Computed values

[TM] Zr2NbCN2 [I4/mmm, No. 139]: mean density of states in a window of roughly ±0.2 eV centred on E_F = 0.305 states/eV per atom
[HSE12s] Y4BiTe3(100) surface [I4/mmm, No. 139], thickness t = 9.2 Å (remark: doubtful): mean density of states in a window of roughly ±0.2 eV centred on E_F = 0.420 states/eV per atom
[HSE] BaAuIn2Si(100) surface [I4mm, No. 107], thickness t = 4.6 Å: mean density of states in a window of roughly ±0.2 eV centred on E_F = 0.440 states/eV per atom
[GGA-PBEsol] CuGe2As3(010) surface [Imm2, No. 44], thickness t = 17.7 Å: mean density of states in a window of roughly ±0.2 eV centred on E_F = 0.174 states/eV per atom